Simulation summary

a (100)-oriented N4O3Si3Y2 melilite surface (slab thickness = 7.6 Å) was studied in DFT (PBE), where its electron affinity χ equals 2.9 eV.
Within DFT (PBEsol), a (110)-oriented 3C-CSi surface (7.7-Å-thick slab passivated with hydrogen) is found to have an electron affinity χ of 3.0 eV.
a (11-20)-oriented AsF6Rb surface (R-3) (slab thickness = 3.8 Å) was studied in LAK, where its electron affinity χ equals 2.8 eV.
Within DFT (PBE), a (0001)-oriented 4H-Ge surface (19.7-Å-thick slab passivated with hydrogen) is found to have an electron affinity χ of 4.2 eV.
a (010)-oriented ordered Hf0.5Ti0.5O2 surface (P2_12_12) (slab thickness = 10.1 Å) was studied in rev-vdW-DF2, where its electron affinity χ equals 4.2 eV.
Within DFT (PBEsol), the (010) surface of monoclinic LiYO2 (P21/c) (9.1 Å film) is found to have an electron affinity χ of 1.6 eV.
a (10-10)-oriented wurtzite SZn surface (P6_3mc) (slab thickness = 9.8 Å) was studied in HSE06@PBE, where its electron affinity χ equals 3.3 eV. As measured, SZn (zincblende, F-43m) has an electron affinity of 3.9 eV.
Within PBE+D3(BJ), a sheet of GaSe is found to have an electron affinity χ of 4.1 eV.